DFT results

| Compound | System | Functional | Remark | Saddle-point energy with respect to the gaseous reactant [eV] |
|---|---|---|---|---|
| reaction HCOOH* → HCO* + OH* on Rh(111) precovered with 2.5 Me-amd per nm² | 1.57 nm² cell, Me-amd: N,N'-dimethylacetamidinate | r2SCAN+rVV10//rev-vdW-DF2 | the same calculation in rev-vdW-DF2 missed its lab check on clean surfaces' barriers; the barrier may be too high, as the path starts above the reactants' lowest state; any barrier to entering the layer is left out; the slab's lower magnetic state isn't used | -0.64 |
| splitting of AlH$_3$(N(CH$_3$)$_3$)* into AlH$_3$* and N(CH$_3$)$_3$* on the Ir(111) surface precovered with 6.8 Cl per nm² | surface cell area 1.03 nm² | RPBE//rev-vdW-DF2 | only an estimate, as no saddle converged | -2.07 |
| reaction Ru(CH2CHCHCH2)(PhEt)* → Ru(PhEt)* + CH2CHCHCH2* on Ru(10-15) precovered with 11.8 H per nm² | 1.69 nm² cell, PhEt: ethylbenzene | RPBE//rev-vdW-DF2 | - | 0.37 |
| H$_2$O(ads) → OH(ads) + H(ads) on Mo(321) at a C$_6$H$_6$ precoverage of 1.2 nm⁻² | surface cell area 1.67 nm² | r2SCAN+rVV10//rev-vdW-DF2 | the same calculation in rev-vdW-DF2 missed its lab check on clean surfaces' barriers; any barrier to entering the layer is left out | -0.55 |